We ran HSE06 on the (110) surface of K6Co2O5 [P42/mnm] (ending in K over K6Co2O6, from the bulk band edges) and found that its conduction band minimum below the vacuum level is -0.1 eV.
When Vac_S in Cu1 Pd1 S3 Sb1 [#19] (Wyckoff site 4a, (x, y, z) = (0.22, 0.13, 0.91), atomic chemical potentials minimizing the defect formation energy) is calculated with r²SCAN with HSE06 band edges (remark: further charges may be stable), the defect formation energy at mid-gap is 1.44 eV.
We ran r²SCAN with HSE06 band edges on Zn_Ga in Ga1 I3 O9 [#173] (reservoirs: phases into which the host would decompose) (remark: further charges may be stable) and found that its defect formation energy at the valence band maximum (q = +3) is -0.36 eV, its defect formation energy at the valence band maximum (q = +2) is 0.10 eV, its defect formation energy at the valence band maximum (q = +1) is 0.80 eV, its defect formation energy at the valence band maximum (q = 0) is 1.49 eV and its defect formation energy at the valence band maximum (q = -1) is 2.76 eV.
When the (01-11) surface of Mg3Sb2 [P-3m1] (ending in Sb over Mg, from the bulk band edges) is calculated with r²SCAN+rVV10, the conduction band minimum below the vacuum level is 4.6 eV. In the lab, Mg3Sb2 (P-3m1) shows an electron affinity of 3 eV.
When In_Cd in rock-salt CdO is calculated with HSE06, the donor level (0/+1) above E_v is 0.90 eV and the donor level (0/+1) below E_c is 0.00 eV.
We ran HSE06 on the (110) face of ordered AgInTe0.5Se1.5 [#5] (top layer Ag, then Se, from the bulk band edges) and found that its ionization potential (IP) is 5.6 eV.
We ran r²SCAN+rVV10 with HSE06 band edges on Cd vacancy in Cd4TeSe3 [Pmm2] (site 1a at 0 0 0) (remark: further charges may be stable) and found that its no. of unpaired e⁻ (charge +2) is 0.00, its no. of unpaired e⁻ (charge 0) is 0.00, its no. of unpaired e⁻ (charge -1) is 1 and its no. of unpaired e⁻ (charge -2) is 0.00.
We ran r²SCAN on the (103) face of Ge2 Ru2 Tb1 [#139] (top layer Ru, then Ge) and found that its γ_surf is 1.5 J m-2.
We ran r²SCAN with HSE06 band edges on Sr_Ba in fluorite-type BaF2 and found that its no. of unpaired e⁻ (charge +1) is 1, its no. of unpaired e⁻ (charge 0) is 0.00 and its no. of unpaired e⁻ (charge -1) is 1.
When the (100) surface of HoFe4Al8 [I4/mmm] (ending in HoAl4 over Al) is calculated with r²SCAN, the work function φ is 4.3 eV.
We ran r²SCAN+rVV10 on Ba1 Ga1 Ir1 [#129] and found that its Fermi-level DOS including spin-orbit effects is 0.19 per eV per atom.
When the (100) face of Mg1 N1 Zr3 [#221] (top layer MgZr, then Zr2N) is calculated with r²SCAN, the work function φ is 2.9 eV.
We ran r²SCAN on the (110) face of Al2 As2 Cs2 O7 [#44] (top layer a half-occupied layer of CsO2, then As, from the bulk band edges) and found that its conduction band minimum below the vacuum level is 1.9 eV.
When Sn_As in As1 Ba2 Br1 Se3 [#62] is calculated with HSE06 (remark: further charges may be stable), the transition level (−1/+1) above E_v is 0.83 eV and the transition level (−1/+1) below E_c is 1.76 eV.
When the (101) face of Li2 O3 Ta1 [#71] (top layer TaO, then Li and, on the other side, top layer LiO, then O) is calculated with r²SCAN, the average surface formation energy is 0.99 J m-2 and the directionally averaged mean tensile surface stress f is 0.4 N/m.
We ran HSE06 on the (110) surface of Zn2SnGeP4 [I-4] (ending in P over ZnGe, from the bulk band edges) and found that its ionization potential (IP) is 5.8 eV.
When Vac_Al in Al1 Nb1 O8 Sr4 [#14] is calculated with r²SCAN with HSE06 band edges (remark: further charges may be stable), the zero-phonon line for hole capture in charge state -2 is 2.33 eV and the Franck–Condon shift for hole capture at charge -2 is 2.09 eV.
When Vac_Ga in ordered Ba0.5Ca0.5Ga2O4 [#44] is calculated with r²SCAN with HSE06 band edges, the no. of unpaired e⁻ (charge +3) is 0.00, the no. of unpaired e⁻ (charge +2) is 1, the no. of unpaired e⁻ (charge +1) is 0.00, the no. of unpaired e⁻ (charge -1) is 0.00, the no. of unpaired e⁻ (charge -2) is 1 and the no. of unpaired e⁻ (charge -3) is 0.00.
We ran r²SCAN on the (010) face of Ce1 O4 Sr2 [#55] (top layer O, then Sr) and found that its γ_surf is 1.0 J m-2.
We ran r²SCAN on the (001) face of ordered Mg0.5Cd0.5S [#115] (top layer a half-occupied layer of Cd, then S and Cd, from the bulk band edges) and found that its conduction band minimum below the vacuum level is 3.5 eV.
We ran HSE06 on Ti_i in ferroelectric orthorhombic ZrO2 (remark: further charges may be stable) and found that its transition level (+3/+4) above E_v is 2.69 eV, its transition level (+3/+4) below E_c is 2.82 eV, its triple donor level (+2/+3) above E_v is 3.42 eV, its triple donor level (+2/+3) below E_c is 2.09 eV, its double donor level (+1/+2) above E_v is 4.13 eV and its double donor level (+1/+2) below E_c is 1.38 eV.
We ran HSE06 on the (10-10) surface of LaF3 [P-3c1] (ending in F over LaF, F and F, from the bulk band edges) and found that its conduction band minimum below the vacuum level is -0.7 eV.
When the (0001) face of Cu3 O4 P1 [#164] (top layer 3 O, then 3 Cu) is calculated with r²SCAN, the tensile surface stress τ averaged over in-plane directions is 1.1 N/m.
We ran r²SCAN+rVV10 on neutral Vac_Ag in Ag2 Cd1 Si1 Te4 [#121] (Ag-rich regime) and found that its defect formation enthalpy ΔH_f is 0.2 eV.